Computed values

Formula  Symmetry  Method  Magnetic moment [μB per atom]
CeHf2ON3  Pnma  DFT-r2SCAN  0.0
Cs3Mo5RuSb3Se3  Amm2  r2SCAN+rVV10  0.0